Calculated properties

MnBN2 [P-6m2] by r2SCAN meta-GGA => electronic DOS g(EF) 0.163 states/eV per atom, Fermi-surface average of vF 0.823 10⁵ m/s
intermetallic Mg3Al4 [C2/m], +2% (001) biaxial strain by r2SCAN meta-GGA => electronic DOS g(EF) 0.367 states/eV per atom
FeMoPBi [P3m1], +1.12% shear strain between [0001] and [1-100] by DFT-LDA => electronic DOS g(EF) 0.643 states/eV per atom, Fermi-surface average of vF 2.375 10⁵ m/s, maximum local spin moment 0.000 Bohr magnetons
platinum [Fm-3m] by DFT-LDA => electronic DOS g(EF) 1.890 states/eV per atom, Fermi-surface average of vF 4.378 10⁵ m/s
InBNSb [P3m1], under biaxial strain of +1.5% in the (11-20) plane, other dimensions fixed by GGA-PBE => electronic DOS g(EF) 0.192 states/eV per atom, total energy per atom referenced to zero strain 5.221 meV/atom, direction-averaged in-plane stress σip (positive for tension) 2.909 GPa
tetragonal Ni2BaAs2 [I4/mmm], uniaxial strain ∥ [001]: +2% by GGA-PBEsol => electronic DOS g(EF) 0.796 states/eV per atom
AuCs2SbCl6 [P4/mmm] by GGA-PBEsol (remark: doubtful) => electronic DOS g(EF) 0.185 states/eV per atom
WMn [Pm-3m] by GGA-PBEsol (remark: doubtful) => electronic DOS g(EF) 1.497 states/eV per atom, Fermi-surface average of vF 3.053 10⁵ m/s